DFT results

Task: estimate the HISS result for interstitial carbon near the interfaces of SiO2 with the two polar faces of 4H-SiC (model 3) (5.4 Å into the 4H-SiC from interface 2, the C face, (000-1), of 4H-SiC against SiO2, bonded to 1 C + 2 Si at charge +2, bonded to 4 Si at charge -2) (remark: one site in one model; the defect moves or rebonds away from this site; its depth differs with its charge; the same calculation in HSE06 missed its lab check).
Answer: effective electron correlation energy, U_eff, of the defect in charge state -1 0.25 eV